amorphous Si2N2O with 1.7 NH2, 3.4 OH and 3.4 NH per nm², after adsorbing 6.8 HF per nm², 1.18 nm² cell by r²SCAN+rVV10 (remark: a rebuilt layer, which a real surface needn't reach; one patch of a glass that a learned potential made; the starting surface has a lower form) -> avg. Bader partial charge, added H on 1 N 0.41 e, average H–N bond length of added H bonded to 1 N 1.013 Å
Si–Ge bond-breaking reaction in the etching of SiGe by aqueous HF2⁻ with NH4⁺, modeled by the SiH2(OH)-GeH3 cluster, 3 additional explicit water molecules, 1 M preassociated etchant, associative pathway by ωB97M-V/SMD//B3LYP-D4 (remark: this method missed its lab check; the change with temperature is unreliable; ωB97M-V's barriers for Ge and SiGe are far above those from measured etch rates) -> Gibbs free energy of activation ΔG‡ at 80 °C for the greatest climb from the reactants or any previously reached minimum 67.4 kJ mol⁻¹, common logarithm of the transition-state theory (TST) rate per bond per second with 1 molar pre-associated etchant at 80 °C 2.9
GaP (gallium phosphide), point defect Sb_{Ga}, charge 0, atom: P with 3 Ga at 2.32 to 2.36 Å and 1 Sb at 2.63 Å, 2.6 Å from the defect by PBEsol ΔSCF on r²SCAN geometries (remark: such values missed their lab check, which had only other elements; one k-point can split like atoms by about 0.3 eV) -> P 2p core-level binding energy shift from the defect-free crystal -0.43 eV
decomposition of SiI3OCH(CH3)2* into SiI2OCH(CH3)2* and I* over Si/Ti-terminated TiSi2(131) in the C54 phase (lattice constants ordered a < b < c) by optB88-vdW//rev-vdW-DF2 (remark: the same calculation in rev-vdW-DF2 missed its lab check; an adsorbate has partly split; it probably has a faster way to split; the top lies below the separated reactants or products) -> E_a from the adsorbed reactant -0.01 eV
TiC (titanium carbide) (Fm-3m), dissolved Os, rich limits from the elemental reference phases or the onset of spontaneous vacancy formation, neglecting secondary compound phases by optB86b-vdW on r²SCAN geometries (remark: not checked against measurements) -> Ti-rich equilibrium activation enthalpy of interstitial diffusion, with its most stable site as the zero of energy 7.97 eV, C-rich equilibrium activation enthalpy of interstitial diffusion, with its most stable site as the zero of energy 8.83 eV
asymmetric 48.9° grain boundary (1 -4 0)/(-10 -2 7) (Σ51) in fluorite PtAl2 by RPBE (remark: not checked against measurements) -> grain boundary energy 0.86 J/m^2
Al(CH3CH(CH2)CH3)2* + NiCl2* → Al(CH3CH(CH2)CH3)2Cl* + NiCl* on the Al-terminated NiAl(100) surface by r²SCAN+rVV10//rev-vdW-DF2 (remark: the same calculation in rev-vdW-DF2 missed its lab check) -> E_a relative to separately adsorbed reactants 0.68 eV
reaction Ru(PhEt)(chd)* → Ru(chd)* + PhEt* on Ru(10-15) precovered with 11.8 H per nm², 1.69 nm² cell, PhEt: ethylbenzene, chd: 1,3-cyclohexadiene by harmonic transition-state theory on RPBE//rev-vdW-DF2 (remark: an adsorbate's ring lies on the surface, and has nearly left its metal; the barrier may be too high, as the path starts above the reactants' lowest state; may be too fast, as any rise to the separated fragments isn't counted) -> lg(k_fwd/s⁻¹) at 200 °C 9.2, lg(k_fwd/s⁻¹) at 300 °C 9.9, lg(k_fwd/s⁻¹) at 400 °C 10.4